We ran r²SCAN with semicore states on an O atom (bonded to 4 Zn at 1.82 to 2.18 Å) in amorphous gallium-zinc oxide (1:5 Ga:Zn) (defect-free, quenched sample 2) (remark: such values missed their lab check; a learned potential made the glass) and found that its quadrupole coupling C_Q of ¹⁷O is 3.51 MHz.
We ran PBEsol ΔSCF on r²SCAN+rVV10 geometries on a C atom (bonded to 3 H and O; one of 4 alike) of intact adsorbed Ti(OMe)4 on amorphous Al2O3 with a surface OH density of 7.2 nm⁻² (coverage 0.90 per nm²) (remark: not checked against measurements; one small patch, and a learned potential made the glass; the surface is metastable, as it has a lower form) and found that its core-level C 1s binding-energy shift (relative to C bonded to 3 H and O in gaseous Ti(OMe)4) is -0.12 eV.
When copper substituted for nickel at the (110) twin boundary in MnP-structured NiSi (one solute atom per 0.68 nm²) is calculated with PBEsol (remark: not checked against measurements), the segregation energy from a substitutional site in bulk NiSi (negative if bound) (most stable site) is -0.25 eV.
When a Hf atom (bonded to 4 O, and to O of the surface) of intact adsorbed Hf(OMe)4 on CH3-functionalized a-SiO2 with 4.1 Si-CH3 sites per nm² (coverage 0.69 per nm²) is calculated with r²SCAN ΔSCF on r²SCAN+rVV10 geometries (remark: not checked against measurements; one small patch, and a learned potential made the glass; less sure for a transition metal in a compound), the core-level Hf 4f7/2 binding-energy shift (relative to Hf bonded to 4 O in gaseous Hf(OMe)4) is -0.06 eV, the initial-state part of the Hf 4f7/2 shift (relative to Hf bonded to 4 O in gaseous Hf(OMe)4) is 0.81 eV and the final-state (screening) part of the Hf 4f7/2 shift (relative to Hf bonded to 4 O in gaseous Hf(OMe)4) is -0.87 eV.
When a free-standing (-101) film of 8 cation layers cut from monoclinic (P21/c) HfO2 (with 3 HF taken up on each face per 35 Å² cell) is calculated with one-shot HSE06 on r²SCAN+rVV10 orbitals and geometries (remark: not checked against measurements; sensitive to the arrangement of H; the k-mesh can miss a band edge), the ionisation energy (mean of both faces) is 8.79 eV, the electron affinity (mean of both faces) is 2.91 eV and the theoretical band gap (counting any surface states) is 5.87 eV.
We ran HISS on low-density amorphous InGaZnO4 (mass density 5.24 g/cm³) containing an H_i defect (168-atom sample no. 6, Fermi level at the conduction band minimum, against ½H2) (remark: a learned potential made the glass; not checked against measurements; includes a lasting rearrangement of the glass) and found that its formation energy at the most stable site (charge -1, as a hydroxyl beside two trapped electrons) is -0.44 eV.
When the ligand transfer F* + TiCl4 → Cl* + TiFCl3, which hands Cl to a top Ti atom (originally bonded to 4 O and 2 F) on fluorinated anatase TiO2(101), with 10.3 F per nm² (1.16 nm² cell) is calculated with transition-state theory on rev-vdW-DF2//r²SCAN+rVV10 (remark: r2SCAN+rVV10 missed its lab check on barriers; a lower path may exist), the log10 of the rate of crossing the barrier in s⁻¹ (from the gas at 1 Torr, per free site, 150 °C) is -6.2, the log10 of the rate of crossing the barrier in s⁻¹ (from the gas at 1 Torr, per free site, 250 °C) is -4.9, the log10 of the rate of crossing the barrier in s⁻¹ (from the gas at 1 Torr, per free site, 350 °C) is -3.9, the log10 of the rate constant of crossing the barrier in s⁻¹ (from the adsorbed state, 150 °C) is 2.0, the log10 of the rate constant of crossing the barrier in s⁻¹ (from the adsorbed state, 250 °C) is 3.9 and the log10 of the rate constant of crossing the barrier in s⁻¹ (from the adsorbed state, 350 °C) is 5.1.
We ran rev-vdW-DF2 on solid Rh(hfac)(C2H4)2 (molecular crystal, space group Pnma, 4 formula units per primitive cell) and found that its mean Rh-O bond length is 2.061 Å, its mean Rh-C bond length is 2.125 Å, its shortest intermolecular F-H contact is 2.46 Å, its shortest intermolecular C-H contact is 2.80 Å, its shortest intermolecular H-H contact is 2.26 Å and its shortest intermolecular Rh-Rh contact is 4.03 Å.
We ran rev-vdW-DF2//r²SCAN+rVV10 on the reaction Si2H6(g) + H* → Si2H5* + H2(g) (exchange with a surface group; the molecule's Si atom gives one of its own H atoms to the leaving group, and takes the surface's) at a surface Si atom that is rebonded to a step on hydrogen-covered silicon (001)-2×1 surface containing rebonded SB steps (4.73 nm² cell) (remark: not checked against measurements) and found that its adsorption energy before reaction (negative if bound) is -0.39 eV, its reaction energy (from the separated reactants to the separated products) is -0.36 eV, its reaction energy (from the separated reactants to the adsorbed products, before desorption) is -0.42 eV and its desorption energy of the gaseous product is 0.06 eV.
When the reaction CoCp2 → CoC5H5* + C5H5* (CoCp2 = bis(cyclopentadienyl)cobalt) on bare Cu(111) (0.88 nm² cell, gas at 10 Pa) is calculated with transition-state theory on rev-vdW-DF2//r²SCAN+rVV10 (remark: this method missed its lab check on sticking probabilities; a higher saddle may lie on the way; with estimated vibrations), the log10 of the rate constant of the reaction from the adsorbed state in s⁻¹ (250 °C) is -3.6.
When the reactant complex of the gas-phase reaction Si(OCH3)3(CH2CH2CH3) + Si(OH)3(Si(OH)3) → Si(OCH3)2(Si(OH)3)(CH2CH2CH3) + Si(OH)3(OCH3) (singlet; second reactant: a molecular model of an oxygen vacancy, which is an Si-Si bond; surface modeled: silica) is calculated with PBE0-D3(BJ)//ωB97X-D3(BJ) (remark: not checked against measurements), the enthalpy at 298 K relative to the separated reactants is -53.5 kJ/mol.
We ran ωB97M-V//ωB97X-D3(BJ) on gaseous FeCl2(CO)3 (name: tricarbonyldichloroiron) and found that its Fe 3d share of the extra electron's orbital in the relaxed anion is 74 %, its Cl 3p share of the extra electron's orbital in the relaxed anion is 14 %, its C 2p share of the extra electron's orbital in the relaxed anion is 4 % and its root-mean-square radius of the extra electron's orbital in the relaxed anion is 1.4 Å.
We ran HSE06 on Hf_Ga-H complex near the a-HfO2/a-InGa3Zn2O8 interface (2.8 Å into the amorphous InGa3Zn2O8 from interface 1) (remark: one site in one model; shallow levels aren't counted; includes a wider rearrangement of the stack) and found that its stable charge across the gap of amorphous InGa3Zn2O8 is 2 e.
We ran r²SCAN+rVV10//rev-vdW-DF2 on SiF3N(CH3)2* on Si-terminated t-MoSi2(112) (remark: the same calculation in rev-vdW-DF2 missed its lab check) and found that its adsorption energy (negative if bound) is -0.97 eV and its formation energy (against CH4(g), NH3(g), SiH4(g), HF(g) and H2(g)) is -3.63 eV.
When polar orthorhombic ZrO2 (space group 29) with cation-site Gd at 6.25% and compensating O vacancies on 1.56% of the O sublattice ((001) film at -1% biaxial strain, one quasi-random Zr30Gd2O63 cell, uniform polarization reversal with the polar and spacer layers swapping roles) is calculated with HSE06 on r²SCAN+rVV10 geometries (remark: 4f levels left out), the theoretical band gap (at the transition state) is 5.42 eV.
We ran scalar-relativistic LDA on an isolated neutral Ca–Kr atom pair (lowest electronic state found, relative to the separate atoms) (remark: not checked against measurements) and found that its interaction energy (0.6 Å apart) is 741.9 eV, its interaction energy (0.7 Å apart) is 463.9 eV, its interaction energy (0.8 Å apart) is 304.2 eV, its interaction energy (0.9 Å apart) is 202.4 eV, its interaction energy (1 Å apart) is 135.7 eV and its interaction energy (1.1 Å apart) is 92.47 eV.
When interstitial C at the coincidence interface of tetragonal MoSi2(110) with TiN(001) (one solute atom per 1.06 nm², matched at 6:12 surface cells, rotated by 1.7°, TiN strained by 2.7% and -3.8%) is calculated with r2SCAN (remark: this method missed its lab check; an idealized interface, with no sites tried inside the TiN), the Rice-Wang change in the work of separation per solute atom (negative if embrittling) (solute on the TiN fracture surface) is 1.44 eV and the change in the work of separation per area (solute on the TiN fracture surface) is 0.22 J/m².
When a shorted capacitor of wurtzite AlN (0001) between Si-ended CoSi2(001) electrodes (8 cation planes thick, fluorite-type CoSi2 strained to fit the film, abrupt single-domain model, planes counted from the interface that the polarization points away from) is calculated with r²SCAN+rVV10 (remark: not checked against measurements; an electrode reconstructed), the mean cation Bader charge in cation plane 1 is 2.40 e, the mean cation Bader charge in cation plane 2 is 2.40 e, the mean cation Bader charge in cation plane 3 is 2.40 e, the mean cation Bader charge in cation plane 4 is 2.40 e, the mean cation Bader charge in cation plane 5 is 2.40 e and the mean cation Bader charge in cation plane 6 is 2.40 e.
We ran ωB97M-V//ωB97X-D3(BJ) on the gas-phase ion-pair formation e⁻ + MoCl2(OEt) → MoCl(OEt)⁺ + Cl⁻ + e⁻ (remark: not checked against measurements) and found that its thermochemical threshold energy at 0 K is 7.99 eV.
We ran ωB97X-D3(BJ) on gaseous TaOBr2⁻ (singlet, anion of: dibromooxotantalum) and found that its Ta-O distance is 1.719 Å, its Ta-Br distance (center to ligand) is 2.501 Å, its Br-Ta-Br angle is 136 degrees and its Br-Ta-O angle is 112 degrees.
We ran HSE06 on r²SCAN+rVV10 geometries on a slab model of the tetragonal Hf0.5Zr0.5O2 (101) surface (P42/nmc, free-standing, 4 cation layers) (indexed on a 3.6 × 3.6 × 5.2 Å cell, Hf and Zr in alternate planes, bare) (remark: this method missed its lab check; the k-mesh can miss a band edge) and found that its ionisation energy (from the bulk band edge, face with the higher vacuum level) is 8.31 eV and its ionisation energy (from the bulk band edge, face with the lower vacuum level) is 8.30 eV.
We ran PBEsol on polar orthorhombic Hf0.5Zr0.5O2 (space group 29) with cation-site La at 18.8% and compensating O vacancies on 4.69% of the O sublattice (stress-free, one quasi-random Hf13Zr13La6O61 cell) (remark: not checked against measurements) and found that its Hill bulk modulus is 184 GPa and its Hill shear modulus is 79 GPa.
When the symmetric Σ17 (410) [001] tilt boundary in body-centered cubic tungsten is calculated with RPBE (remark: the same calculation in r2SCAN missed its lab check), the grain boundary energy is 2.430 J/m².
We ran r²SCAN+rVV10 on a shorted capacitor of tetragonal (P4mm) KNbO3 (001) between Rh(001) electrodes (17 cation planes thick, ending in KO, fcc Rh strained to fit the film, abrupt single-domain model, planes counted from the interface that the polarization points away from) (remark: not checked against measurements) and found that its out-of-plane polar cation-anion offset in cation plane 1 is 0.40 Å, its out-of-plane polar cation-anion offset in cation plane 2 is 0.08 Å, its out-of-plane polar cation-anion offset in cation plane 3 is 0.10 Å, its out-of-plane polar cation-anion offset in cation plane 4 is 0.13 Å, its out-of-plane polar cation-anion offset in cation plane 5 is 0.08 Å and its out-of-plane polar cation-anion offset in cation plane 6 is 0.13 Å.
We ran HSE06 on r²SCAN geometries on a periodically ordered alloy containing 1 S_N per 8 N lattice sites in AlN (P63mc, hexagonal) (wurtzite structure, neutral Al8N7S cell of symmetry P3m1, in shear on (10-10) along [-12-10], other stresses relaxed) (remark: not checked against measurements; earlier instabilities weren't tested) and found that its ideal shear strength (estimated at r2SCAN's peak strain) is 17.2 GPa.
When an O atom (bonded to 3 In and 1 Zn; 2.93 Å from the defect) at an O vacancy holding one H (charge -1; as H on metal; the missing O was bonded to 2 In and 1 Ga; nearest metals Ga at 1.9 Å, In at 2.2 Å, In at 2.5 Å, In at 3.5 Å and In at 3.7 Å) in amorphous In-Ga-Zn oxide (In:Ga:Zn = 3:1:1) is calculated with r2SCAN (remark: not checked against measurements; a learned potential made the glass; it may ionize in a larger cell; metals trap two of the electrons, and in HSE06 such forms are almost never as stable as charge +1; without the cell's charged background, about 0.2 eV higher per unit of positive charge; with the core hole its sign may differ), the initial-state O 1s binding-energy shift (relative to its element's mean in the defect-free film) is -0.50 eV and the initial-state O 1s binding-energy shift (relative to the same atom without the defect) is -0.09 eV.
We ran RPBE at r²SCAN's lattice on an interstitial nitrogen atom in 3C-CSi (F-43m, cubic) (3C polytype, charge +2, C2v symmetry, local vibrational mode: the only one, mainly a stretch of C-N) and found that its harmonic wavenumber is 1495 cm-1.
We ran transition-state theory with Eckart tunneling on ωB97M-V//ωB97X-D3(BJ) on the abstraction TiF4(g) + SiH3(g) → TiF3(g) + SiH3F(g) (remark: not checked against measurements) and found that its log10 of the rate constant in cm³ molecule⁻¹ s⁻¹ (100 °C, high-pressure limit) is -16.3, its log10 of the rate constant in cm³ molecule⁻¹ s⁻¹ (200 °C, high-pressure limit) is -15.4, its log10 of the rate constant in cm³ molecule⁻¹ s⁻¹ (300 °C, high-pressure limit) is -14.9 and its log10 of the rate constant in cm³ molecule⁻¹ s⁻¹ (400 °C, high-pressure limit) is -14.4.
When the aqueous cleavage of the Y-O bond of Y(OH)2(H2O)-OSi(OH)3 (a cluster model of a silicate of Y) by F⁻ (3 further explicit waters, etchant at 1 mol/L, a path on which the metal first binds the new group) is calculated with PBE0-D3(BJ)/SMD//B3LYP-D4 (remark: this method missed its lab check; rough, as its top isn't a saddle; the metal has fewer neighbors than in many solids, so may react far more easily than its film; the metal may hold too few waters; ωB97M-V's barriers on metals are below measured ones; forms with a further bridge, which can be much lower, were left out), the Gibbs energy barrier at 25 °C (largest rise from the reactants or any minimum reached first) is 29.7 kJ/mol and the log10 of the Eyring rate per bond in s⁻¹ (25 °C, 1 mol/L of etchant) is 7.6.
We ran r²SCAN+rVV10 on a nonpolar o-phase (Pbcn) ZrO2 (001) film with 8 layers of metal ions and vacuum on both sides (indexed on a 5.0 × 5.6 × 5.2 Å cell, bare) (remark: this method missed its lab check; the Pbcn crystal isn't quite a minimum; the film left that phase as it relaxed, and what it became depends on the search) and found that its change from the bulk in the spacing between cation layers 1 and 2 (counted from the surface, mean of both faces) is -13.0 %, its change from the bulk in the spacing between cation layers 2 and 3 (counted from the surface, mean of both faces) is 7.3 %, its change from the bulk in the spacing between cation layers 3 and 4 (counted from the surface, mean of both faces) is -11.1 % and its change from the bulk in the spacing between cation layers 4 and 5 (counted from the surface, mean of both faces) is 7.0 %.
We ran PBE0-D3(BJ)//ωB97X-D3(BJ) on gaseous SnH3(SiMe3) (name: trihydrido(trimethylsilyl)tin) (remark: not checked against measurements) and found that its vertical ionization energy is 8.98 eV and its adiabatic ionization energy is 8.07 eV.
When CHNH_ads → CNH_ads + H_ads on silicon-terminated tetragonal WSi2(112) is calculated with r²SCAN+rVV10//rev-vdW-DF2 (remark: the same calculation in rev-vdW-DF2 missed its lab check; the surface itself rearranges; the barrier may be too low, as DFT didn't follow the whole path), the activation barrier from the adsorbed reactant is 1.20 eV.